Simulation summary

transition-state theory on rev-vdW-DF2//r2SCAN+rVV10 gives H2O adsorbed on a full inhibitor layer of (dimethylamino)trimethylsilane (bound by SiMe3(NMe2) + H* → SiC3H9* + C2H7N; 2.8 per nm²) on amorphous SiO2 with 4.1 OH per nm² (1.45 nm² cell) (remark: r2SCAN+rVV10 missed its lab check on layers' densities and losses; one patch of a glass that a learned potential made; the slab has a lower form) a Arrhenius activation energy of molecular desorption (250 °C) of 0.38 eV, a log10 of the rate constant of molecular desorption in s⁻¹ (150 °C) of 10.8, a log10 of the rate constant of molecular desorption in s⁻¹ (250 °C) of 11.7, a log10 of the rate constant of molecular desorption in s⁻¹ (350 °C) of 12.3 and a log10 of the rate constant of molecular desorption in s⁻¹ (450 °C) of 12.6.
transition-state theory on HSE06-D3(BJ)//r2SCAN+rVV10 predicts that (cyclopentadienyl)tris(dimethylamido)hafnium adsorbed on a full inhibitor layer of methanesulfonic acid (bound by MeSO3H + NH2* → CH3SO3* + NH3; 3.4 per nm²) on a-Si₃N₄ with 4.3 NH₂/nm² and 4.3 NH/nm² (1.16 nm² of surface per supercell) (remark: not checked against measurements; one patch of a glass that a learned potential made; the slab has a lower form; with estimated vibrations) has a Arrhenius activation energy of molecular desorption (250 °C) of 0.76 eV, a log10 of the rate constant of molecular desorption in s⁻¹ (150 °C) of 10.1, a log10 of the rate constant of molecular desorption in s⁻¹ (250 °C) of 11.8 and a log10 of the rate constant of molecular desorption in s⁻¹ (350 °C) of 13.0.
transition-state theory on r2SCAN+rVV10 predicts that MoOCl4 adsorbed on a full inhibitor layer of butanethiol (bound by BuSH → C4H9* + S* + ½ H2; 2.7 per nm²) on clean W(110) surface (1.48 nm² of surface per supercell) (remark: not checked against measurements; the inhibitors move aside, over an unknown barrier; with estimated vibrations) has a Arrhenius activation energy of molecular desorption (400 °C) of 2.18 eV, a log10 of the prefactor of molecular desorption in s⁻¹ (400 °C) of 18.0, a log10 of the rate constant of molecular desorption in s⁻¹ (250 °C) of -3.1, a log10 of the rate constant of molecular desorption in s⁻¹ (400 °C) of 1.6 and a log10 of the rate constant of molecular desorption in s⁻¹ (550 °C) of 4.6.
transition-state theory on rev-vdW-DF2//r2SCAN+rVV10 gives aniline adsorbed on Ru(0001)-(2×2)-O (0.25 ML, hcp sites) (1.01 nm² of surface per supercell) (remark: not checked against measurements) a Arrhenius activation energy of molecular desorption (250 °C) of 1.42 eV, a log10 of the rate constant of molecular desorption in s⁻¹ (150 °C) of 0.9, a log10 of the rate constant of molecular desorption in s⁻¹ (250 °C) of 4.2, a log10 of the rate constant of molecular desorption in s⁻¹ (350 °C) of 6.4 and a log10 of the rate constant of molecular desorption in s⁻¹ (450 °C) of 7.9.